Computed values

Crystal  Symmetry  Case  Functional  Remark  Result
V_O + NH complex near the a-HfO2/a-In2O3 interface  -  1.0 Å into the amorphous HfO2 from interface 1  TASK  one site in one model; the passivant doesn't stay bonded at the defect; the defect moves or rebonds away from this site; a nearby site is lower; a lower state of another sort isn't counted; includes a wider rearrangement of the stack; its depth differs with its charge; the same calculation in HSE06 missed its lab check  transition level above valence band of amorphous In2O3 (+6/+5) 0.13 eV; transition level above valence band of amorphous In2O3 (+5/0) 0.95 eV
(0001) face of bare titanium  -  ordered monolayer of the amine C18H39N (R-NH2 → RNH2*, R = octadecyl), 5.39 molecules per nm², 2 per cell  r2SCAN+rVV10 on rev-vdW-DF2 geometries  this kind of calculation missed its lab check; r2SCAN+rVV10's magnetism here may be an artefact; such changes were mostly too negative; without spin, though the layer may be magnetic; its size may be too small, as electrons may leak into the layer  change in work function on coating -3.13 eV
4H-SiC  -  oxygen at the carbon position next to titanium at the silicon position, 4H polytype, charge +1, spin 1/2, on the hexagonal site of C and the quasi-cubic site of Si, about Cs symmetry, nucleus: Si with 4 C at 1.86 to 1.91 Å, 3.24 Å from the atom with the most spin  HSE06  -  net spin on the atom (in its Voronoi cell) 0.012 electrons; net s spin on the atom (in its PAW sphere) 0.004 electrons; net p spin on the atom (in its PAW sphere) 0.004 electrons; net d spin on the atom (in its PAW sphere) 0.001 electrons
hydroxylated m-HfO2(001) slab carrying 7.6 bridging OH groups per square nanometre  -  reaction O-TaCl4* + H2O → O-TaCl3(OH)* + HCl (co-reactant's ligand exchange; following O-H* + TaCl5 → O-TaCl4* + HCl; the grafted Ta is bonded to two O of the surface), 1.06 nm² cell  HSE06-D3(BJ)//r2SCAN+rVV10  r2SCAN+rVV10 missed its lab check on barriers; a higher saddle may lie on the way; the barrier may be largely the molecule's release from another site  activation barrier (from the adsorbed state) 1.17 eV; transition-state energy (relative to the separated reactants) 0.03 eV; reverse barrier (from an intermediate) 0.42 eV
wurtzite AlN  No. 186  lithium at the aluminum position next to hydrogen at an interstitial site, charge 0, spin 1/2, about Cs symmetry  r2SCAN on HSE06 geometries  -  net spin on all the Al atoms 0.00 electrons; net spin on all the H atoms 0.00 electrons; net spin on all the Li atoms 0.03 electrons; net spin on all the N atoms 0.97 electrons
hexagonal VSi2 (vanadium silicide)  No. 180  C bound to the Si vacancy, C next to 5 Si and 5 V  r2SCAN+rVV10 on rescaled r2SCAN geometries  not checked against measurements  binding energy of interstitial C to the vacancy (positive if they attract, without zero-point energy) 1.84 eV; binding energy of interstitial C to the vacancy (positive if they attract, with zero-point energy from r2SCAN) 1.90 eV
hexagonal TaN (tantalum nitride)  No. 187  Fe in solid solution, rich limits set by the pure elements or spontaneous vacancies, ignoring other compounds  RPBE on r2SCAN geometries  the same calculation in r2SCAN missed its lab check  equilibrium activation energy of diffusion by Ta vacancies, from its most stable site (Ta-rich) 5.60 eV; equilibrium activation energy of diffusion by Ta vacancies, from its most stable site (N-rich) 3.71 eV
aqueous [Ce(SO3)(H2O)7]⁺  -  capped square antiprismatic, doublet, ligand bound by 2 O; ligand, in any protonation state: sulfite  B3LYP-D4/C-PCM with no outer waters  -  O-H bond length of the most positive H 0.970 Å; zero-point energy 464.7 kJ/mol; coordination number of Ce 9
SiO2 glass of ordinary density modelled by the bond-switching method  -  reaction Si-O + H2 → Si-H + H-O of one molecule with one Si-O bond, at one 1.62 Å bond picked for a low transition state, with the attacked Si bonded to 4 O, and the leaving O to 2 Si at an angle of 122° to the bond  rev-vdW-DF2 on r2SCAN+rVV10 geometries  not checked against measurements; the glass is a bond-switching model  energy of the molecule beside the bond before it reacts (relative to the free gas and the empty glass) -0.09 eV
first intermediate in the aqueous cleavage of the Si-O bond of Si(OH)F2-OSi(OH)3 (a cluster model of SiO2) by OH⁻ with N(CH3)4⁺  -  3 further explicit waters, etchant at 1 mol/L, its parts already together, associative path; at this point: adduct  B3LYP-D4/C-PCM  -  Si-O distance (bond to the leaving group) 1.634 Å
oxygen in-diffusion at the stepped Rh(211) surface  -  the most weakly bound atom of an adsorbed layer of 5.6 O atoms/nm² (4 per cell), with the others left on the surface, from its most stable site up to 2.15 Å deep to that 2.15 to 4.3 Å deep  r2SCAN+rVV10 on rescaled rev-vdW-DF2 geometries  not checked against measurements; the slab may have a lower magnetic state  overall barrier (without zero-point energy) 1.99 eV
amorphous indium gallium zinc oxide with an atomic ratio of In:Ga:Zn = 2:1:2  -  O atom (neighbours Ga at 1.82 Å (which has 4 O), Zn at 2.00 Å (4 O), In at 2.16 Å (5 O), In at 2.40 Å (6 O)), defect-free, quenched sample 7, 1 eV broadening, energy scale calibrated to ZnO's measured peak  LAK with a full core hole on r2SCAN geometries  such values missed their lab check; a learned potential made the glass  onset of the O K-edge absorption (where the cross-section reaches 0.25 Mb) 532.02 eV; centroid of the O K-edge absorption (over 528 to 548 eV) 538.52 eV; peak energy of the O K-edge absorption (1st of 3 peaks) 533.6 eV; peak energy of the O K-edge absorption (2nd of 3 peaks) 535.5 eV; peak energy of the O K-edge absorption (3rd of 3 peaks) 538.8 eV
amorphous indium gallium zinc oxide with an atomic ratio of In:Ga:Zn = 4:1:1  -  In atom (bonded to 5 O; 3.10 Å from the defect) at an O vacancy with one H 4.0 Å away (charge -1; as H on metal; the missing O was bonded to 4 In; the metals nearest to the vacant site are In at 1.7 Å, In at 1.9 Å, In at 2.0 Å, Zn at 3.7 Å and Ga at 3.8 Å)  r²SCAN  such values missed their lab check, which had only other elements; a learned potential made the glass; metals trap two of the electrons, and in HSE06 such forms are almost never as stable as charge +1  quadrupole coupling C_Q of ¹¹⁵In 133 MHz; field-gradient asymmetry η 0.44
(100)-oriented anatase TiO2/SnO2 superlattice  -  2 and 2 cation planes in turn, stress-free, space group Pmna, the ideal anatase cell's axes  LDA  the same calculation in r2SCAN+rVV10 missed its lab check  soft-mode frequency along a 250 cm-1; soft-mode frequency along b 86 cm-1; soft-mode frequency along c 303 cm-1; soft-mode share of the ionic permittivity along a 0.44; soft-mode share of the ionic permittivity along b 0.21; soft-mode share of the ionic permittivity along c 0.50
Al/Ta-substituted SrZrO3 in the perovskite structure (1 Zr-site Al and 1 Zr-site Ta per 8 f.u.)  -  lowest arrangement found, stress-free, space group P-1, pseudocubic axes a ≤ b ≤ c, single domain at 0 K and fixed strain  r2SCAN+rVV10 with PBEsol's Born charges and ε∞  this method missed its lab check  mean static permittivity 43.1; static permittivity along a 39.0; static permittivity along b 42.5; static permittivity along c 47.9
tetragonal HfSiO4  No. 141  nitrogen at the oxygen position next to phosphorus at the silicon position, charge +1, spin 1/2, about Cs symmetry, nucleus: Hf with 7 O at 2.07 to 2.29 Å and 1 N at 2.24 Å, 2.24 Å from the atom with the most spin  r2SCAN on HSE06 geometries  -  net spin on the atom (in its Voronoi cell) -0.007 electrons